First-principles data

According to GGA-PBE, anatase TiO$_2$ (at p = 10 GPa) has an enthalpy with the P21/c phase taken as zero of 43.28 meV per atom.